| Compound | Theory | Remark | D_0 [eV] |
|---|---|---|---|
| gas-phase dissociation WCl5(NEtMe) → WCl4(NEtMe) + Cl | ωB97M-V//ωB97X-D3(BJ) | not checked against measurements; far from the other functionals | 1.96 |
| gas-phase bond fission of NbF2Cl yielding NbFCl + F | B2GP-PLYP-D3(BJ)//ωB97X-D3(BJ) | not checked against measurements | 5.87 |